DFT results

crystal, system, functional, remark, result
H-terminated Ge(100)-(2×1) (one H on each dimer atom) after adsorption of 1.6 O per nm², 1.28 nm² surface cell, r2SCAN+rVV10, "a rebuilt layer, which a real surface needn't reach", mean Bader charge of added O bonded to 2 Ge -1.27 e; ⟨d(O–Ge)⟩ for added O bonded to 2 Ge 1.794 angstrom
"initially adsorbate-free monoclinic ZrO2(001) (restructured, HCl uptake of 2.8 molecules nm⁻²)", 1.07 nm² surface cell, r2SCAN+rVV10, "a rebuilt layer, which a real surface needn't reach", mean Bader charge of added H bonded to 1 O 0.62 e; ⟨d(H–O)⟩ for added H bonded to 1 O 0.974 angstrom